Q: What does transition-state theory on HSE06-D3(BJ)//r²SCAN+rVV10 give for the reaction C3H9Si* + H2O → C3H10OSi + H* at a full inhibitor layer of (dimethylamino)trimethylsilane (bound by SiMe3(NMe2) + H* → SiC3H9* + C2H7N; 0.7 per nm²) on amorphous SiO2 with a methylated surface, used as a model of SiOCH, having 2.8 Si-CH3 and 1.4 OH per square nanometer (surface cell area 1.45 nm², p = 10 Pa) (remark: r2SCAN+rVV10 missed its lab check on layers' densities and losses; one patch of a glass that a learned potential made; the slab may have a lower form)?
A: The log10 of the net rate per site in s⁻¹, ignoring competing reactions (150 °C) is -15.2, the log10 of the net rate per site in s⁻¹, ignoring competing reactions (250 °C) is -12.3, the log10 of the net rate per site in s⁻¹, ignoring competing reactions (350 °C) is -10.4 and the log10 of the net rate per site in s⁻¹, ignoring competing reactions (450 °C) is -8.9.